DFT results

Within r2SCAN ΔSCF on r2SCAN+rVV10 geometries, a C atom (in C6H15HfN2; bonded to 3 H and N; one of 2 alike) of the adsorbed product of the step O-Hf(NEtMe)3* → O-Hf(NEtMe)(NMeCHMe)* + HNEtMe (earlier: Hf(NEtMe)4 binds at O-H and loses NEtMe as HNEtMe) on α-cristobalite SiO2(101) with 4.9 single silanols per nm² (coverage 0.61 per nm²) (remark: its lab check passed, but had no case like this; the product may have lower forms) is found to have a C 1s binding energy (referenced to the vacuum level of the adsorbate-free surface, calibrated to one measured line) of 290.50 eV.
A C atom (bonded to 3 H and C; one of 2 alike) of intact adsorbed 3-hexyne on adsorbate-free Ru (0001) facet (surface coverage 0.99 nm⁻²) was studied in RPBE ΔSCF on r2SCAN+rVV10 geometries (remark: its lab check passed, but had no case like this), where its C 1s BE (vs. E_F, one-point calibration to experiment) equals 284.43 eV.